amorphous In-Ga-Zn-O (In:Ga:Zn = 1:1:4), O atom (bonded to 2 Ga and 1 Zn; 3.65 Å from the defect) at interstitial H (charge -1; as H on metal; nearest metals Ga at 1.5 Å, In at 2.3 Å, Zn at 2.5 Å, Zn at 2.5 Å and Zn at 3.1 Å)
functional: HSE06 on r2SCAN geometries
remark: such values missed their lab check; a learned potential made the glass; usually not the lowest form at this charge; includes a lasting rearrangement of the glass
¹⁷O quadrupolar coupling constant C_Q: 5.57 MHz

bare Ir(111), etch step CCl4(g) → CCl (on 1 Ir) + Cl (on 1 Ir) + 2 Cl (each on 3 Ir) (CCl4 breaking its C-Cl bond), 1.02 nm² cell
functional: rev-vdW-DF2//r2SCAN+rVV10
remark: not checked against measurements; a structure isn't fully relaxed
E_a from the adsorbed state: 0.17 eV
energy of the TS referenced to the separated reactants: -0.37 eV
activation energy of the reverse reaction: 2.86 eV
effective barrier, defined as the largest rise from any state to a later state: 0.17 eV

bixbyite In2O3 in Ia-3, Ca on In's site, charge +1, spin 1, on the In site with 6 O at a mean 2.18 Å, about Ci symmetry, nucleus: In with 5 O at 2.08 to 2.21 Å, 2.55 Å from the atom with the most spin, mean of 2 alike
functional: r2SCAN on HSE06 geometries
remark: a lower, rearranged state exists; the isotropic part lacks core polarization
¹¹⁵In isotropic hyperfine constant: -97.0 MHz
axial component of the ¹¹⁵In hyperfine tensor, (A∥ − a_iso)/2: -1.19 MHz

the aqueous cleavage of the Ge-Ge bond of GeF3-GeH3 (a cluster model of germanium) by HF2⁻, 3 further explicit waters, etchant at 1 mol/L, an alternative to the lowest path found, associative path
functional: PBE0-D3(BJ)/SMD//B3LYP-D4
remark: this method missed its lab check; rough, as a constrained structure stands in for a saddle; ωB97M-V's barriers for Ge and SiGe are far above those from measured etch rates
ΔG‡(25 °C, largest rise from reactants or any earlier minimum): 139.9 kJ mol⁻¹

indium gallium zinc oxide (InGaZnO4) in P2/m, Ga monovacancy, Ga and Zn ordered in rows, charge 0, spin 1/2, about C1 symmetry, nucleus: O with 1 O at 1.32 Å and 1 In at 2.34 Å, part of the defect and with the most spin
functional: DD-PBE0 on HSE06 geometries
remark: the state is in doubt
¹⁷O A_iso: -50.8 MHz
A_dip(¹⁷O) (A∥ = A_iso + 2A_dip): -90.3 MHz
¹⁷O quadrupolar coupling constant C_Q: 17.4 MHz
atomic spin population (Voronoi partitioning): 0.524 electrons

InMe3 adsorbed on hydroxylated wurtzite ZnO(10-10), with 3.0 terminal OH, 3.0 bridging OH and 3.0 H2O per nm², intact molecule, surface coverage 0.75 nm^-2
functional: HSE06-D3//r2SCAN+rVV10
remark: not checked against measurements; a bond of the surface opens
electronic adsorption energy ΔE_ads, exothermic negative: -1.04 eV

gaseous Ta(NtBu)H⁻, doublet, anion of: (tert-butylimido)hydridotantalum
functional: r2SCAN-D4//ωB97X-D3(BJ)
electronic energy of the S = 3/2 state relative to the S = 1/2 state: 0.18 eV

Lu–Os pair (neutral atoms, isolated), lowest state found, repulsive part of V(R), classical collision of moving Lu with stationary Os, lab-frame projectile energy
functional: scalar-relativistic r2SCAN
remark: not checked against measurements
nuclear stopping cross section at 192 eV: 471 eV Å²
nuclear stopping cross section at 576 eV: 978 eV Å²
nuclear stopping cross section at 1920 eV: 2010 eV Å²
nuclear stopping cross section at 5759 eV: 3610 eV Å²

one Ru atom adsorbed on 6% biaxially tensile-strained free-standing pristine monolayer 1H-WSe2
functional: r2SCAN+rVV10
remark: not checked against measurements
cross-layer diffusion barrier from the global-minimum site: 1.25 eV

the gas-phase ligand exchange Ir(C2H4)2Cp + AlH3 → IrH(C2H4)2 + AlH2Cp
functional: ωB97M-V//ωB97X-D3(BJ)
remark: not checked against measurements
H(products) − H(reactants) at 298 K: 110.3 kJ mol⁻¹
reaction free energy ΔG at 100 °C and 1 bar: 91.9 kJ mol⁻¹
reaction free energy ΔG at 200 °C and 1 bar: 86.9 kJ mol⁻¹
reaction free energy ΔG at 300 °C and 1 bar: 81.9 kJ mol⁻¹
reaction free energy ΔG at 400 °C and 1 bar: 76.9 kJ mol⁻¹

the gas-phase dissociation Fe(CO)3(NCMe)⁻ → Fe(CO)2(NCMe)⁻ + CO, NCMe: acetonitrile
functional: ωB97M-V//ωB97X-D3(BJ)
remark: not checked against measurements; the double hybrid and the other functionals disagree; spin-contaminated
dissociation energy at 0 K: 1.15 eV

Pd-doped Σ9 (114)[1-10] symmetric tilt grain boundary in bcc Mo, substitutional at a Mo site 1.9 Å from the GB plane, one solute per 0.84 nm²
functional: r²SCAN
remark: this method missed its lab check
energy change on moving the solute from a substitutional site in bulk Mo to the segregation site: -0.72 eV

aqueous conversion of [Zr(H3SiO4)(OH)4(H2O)]⁻ (distorted octahedral, singlet, ligand bound by 1 O, protonated at O ×3) to [Zr(H3SiO4)(OH)4]⁻ (trigonal bipyramidal, singlet, ligand bound by 1 O, protonated at O ×3), balanced by liquid water; ligand, in any protonation state: silicate
functional: r2SCAN-D4/SMD//B3LYP-D4 with no outer waters
remark: not checked against measurements
Gibbs energy change under standard-state conditions at 25 °C: 5.2 kJ mol⁻¹

N vacancy near the interface of pseudomorphic Al0.25Ga0.75N on GaN(0001), 1.6 Å into the Al0.25Ga0.75N from interface 2, the N face, (000-1), of GaN against Al0.25Ga0.75N, at a site bonded to 1 Al + 3 Ga
functional: TASK
remark: one site in one model; one charge is only metastable; the same calculation in HSE06 missed its lab check
ε(+3/+1) − E_VBM, GaN: -0.09 eV
ε(+2/+1) − E_VBM, GaN: -0.18 eV

Pca2₁ HfO2, 0% biaxially strained (011) film, homogeneous polarization reversal by polar/spacer layer interchange
functional: PBEsol
remark: not checked against measurements
energy barrier for polarization reversal: 82.1 meV per formula unit
P_s = ΔP/2 along the c axis: 54.4 μC/cm2

greenockite (cadmium monosulfide), Ru on the Cd site
functional: r2SCAN+rVV10 with HSE06 band edges
remark: such peaks were too low in GaN
emission peak energy for radiative electron capture in charge state +2: 1.00 eV

NiPdGe in P4/nmm, cell and coordinates from the r²SCAN meta-GGA
functional: r2SCAN + Boltzmann transport with a constant mean free path
remark: this method missed its lab check; the mean Hall coefficient's sign depends on the scattering that is assumed
low-field Hall coefficient R_0 for H ∥ a at T = 295 K: -7.47 ×10⁻¹⁰ m³/C
initial slope dρ_H/dB of the ordinary Hall resistivity at 295 K for B ∥ c (negative if electron-like): -2.94 ×10⁻¹⁰ m³/C
directionally averaged low-field Hall coefficient R_0 at T = 295 K: -5.96 ×10⁻¹⁰ m³/C

bulk MgO in Fm-3m, etch reaction MgO(s) + 2 HCl(g) + 2 PMe3(g) → MgCl2(PMe3)2(g) + H2O(g)
functional: RPBE//r2SCAN+rVV10
remark: only r2SCAN+rVV10 has a lab check's verdict
ΔE_rxn per atom removed (overall reaction): -0.90 eV

SiH(NMe2)3 adsorbed on bare monoclinic ZrO2(-111), intact molecule, surface coverage 0.75 nm^-2
functional: r2SCAN+rVV10
Q_Bader(adsorbate), net: 0.21 e
adsorbate-induced shift of the vacuum level: -0.42 eV

NiSi in the amorphous state, melt-and-quench method
functional: PBEsol
remark: a learned potential made the glass
d_min(Ni–Ni): 2.37 Å
closest Ni···Si contact: 2.15 Å
d_min(Si–Si): 2.30 Å

O2 adsorbed on the Rh(211) surface
functional: rev-vdW-DF2
remark: this method missed its lab check; some starts fell apart, so it may be short-lived
adsorbate binding energy (negative = attractive): -2.22 eV
energy of formation from H2O(g) and H2(g): 2.63 eV

capture of a free electron by vapor-phase SiCl3(OCH2CF3) with dissociation to SiCl3⁻ + OCH2CF3
functional: ωB97M-V//ωB97X-D3(BJ)
remark: not checked against measurements
thermodynamic threshold energy at 0 K: 2.01 eV

the reaction Ti(CH3)2Cp2* + H* → Ti(CH3)Cp2* + CH4* on Al-terminated Al3Ti(110)
functional: optB88-vdW//rev-vdW-DF2
remark: this method puts whole depositions too far uphill
ΔE of reaction with adsorbates at infinite separation: -0.82 eV

a free-standing (001) film of 4 cation layers cut from monoclinic (P21/c) Hf0.5Zr0.5O2, Hf and Zr in alternate planes, with 2 H2O taken up on each face per 27 Å² cell
functional: r2SCAN+rVV10
remark: not checked against measurements; sensitive to the arrangement of H
avg. bond length of OH bound to 2 cations (lower-E_vac face): 2.19 Å
average partial charge (Bader) on OH attached to 2 cations on the face where the vacuum level is lower: -0.70 e
mean bond distance of H2O attached to 1 cation on the side with the lower vacuum level: 2.34 Å
average net Bader charge of H2O with 1 cation neighbor at the lower-vacuum-level surface: 0.02 e

an O vacancy with added NH near the interface of amorphous Al2O3 on amorphous In3GaZn2O8, 0.4 Å into the amorphous In3GaZn2O8 from interface 1
functional: HSE06
remark: one site in one model
spin-only total magnetic moment of the supercell, charge state +4: 0.00 μ_B

O-vacancy defect near the interface of an amorphous HfO2 film on amorphous InGa3Zn2O8, layer: amorphous InGa3Zn2O8, distance from interface 1: 6.3 Å, bonded atoms: 2 Ga + 1 In
functional: TASK
remark: one site in one model; a metastable level in HSE06; the glass itself may hold the carrier; the same calculation in HSE06 missed its lab check
E_t − E_v (+1/0), a-InGa3Zn2O8: 0.77 eV

C2/m β-Ga2O3 as a free-standing (001) film of 6 cation layers, indexed on a 12.2 × 3.0 × 5.8 Å cell, 2×1 cell, with 2 × (O replaced by NH) on each face per 37 Å² cell
functional: LDA on r2SCAN+rVV10 geometries
remark: not checked against measurements
surface energy σ (mean of both faces, relative to the crystal and free NH3 and H2O at 0 K): 1.9 J/m2
energy relative to the bulk β (C2/m) phase and free NH3 and H2O at 0 K: 358.8 meV per cation
reaction energy ΔE per replacement of O with NH on the pristine film, consuming NH3 and releasing H2O (negative if favourable): 0.180 eV

F_Al in Al(111) (site depth 4.7 Å), F shifts off the site during geometry optimization
functional: RPBE on rescaled rev-vdW-DF2 geometries
remark: the same calculation in rev-vdW-DF2 missed its lab check on pure metals
E_sub (F from HF(g) − ½H2(g), Al to Al(s)): 0.57 eV

KAg2 in P63/mmc, r2SCAN structure
functional: r2SCAN + Boltzmann transport with a constant mean free path
remark: this method missed its lab check
low-field Hall coefficient R_0 for H ∥ a at T = 295 K: -0.938 ×10⁻¹⁰ m³/C
initial slope dρ_H/dB of the ordinary Hall resistivity at 295 K for B ∥ c (negative if electron-like): -4.47 ×10⁻¹⁰ m³/C
directionally averaged low-field Hall coefficient R_0 at T = 295 K: -2.12 ×10⁻¹⁰ m³/C

surface reaction SiI3N(CH3)2(ads) → SiI2N(CH3)2(ads) + I(ads) on C49-TiSi2(021) with Si termination (lattice parameters a < c < b)
functional: harmonic transition-state theory on r2SCAN+rVV10//rev-vdW-DF2
remark: the same calculation in rev-vdW-DF2 missed its lab check on barriers
lg(k_fwd/s⁻¹) at 200 °C: 10.4
lg(k_fwd/s⁻¹) at 300 °C: 10.9
lg(k_fwd/s⁻¹) at 400 °C: 11.3
log10 of the reverse rate constant in s⁻¹ at 300 °C, per site at unit coverages: -4.3
log10 of the reactive sticking coefficient at 300 °C: -1.3

TS for the gas-phase reaction of Al(CH3)3 with Si(NH2)4 to give Al(CH3)2(NH2) and Si(CH3)(NH2)3, singlet path; second reactant: a molecular model of an amino group; surface modeled: silicon nitride
functional: ωB97X-D3(BJ)
magnitude of ν_imag: 200 cm^-1
r(Al–Si) for the extra bond linking the two reactants: 2.83 Å
MBO of the extra Al–Si bond between the two reactants: 0.13
Hirshfeld group charge Q of the atoms originating from the first reactant: -0.10 e

fcc Cu Σ11 (113)[1-10] symmetric tilt GB with Zn at the boundary, areal solute density 1.18 atoms/nm²
functional: RPBE
remark: the same calculation in r2SCAN missed its lab check
E_seg at the most stable site (reference: most stable site in bulk Cu, negative = bound): -0.07 eV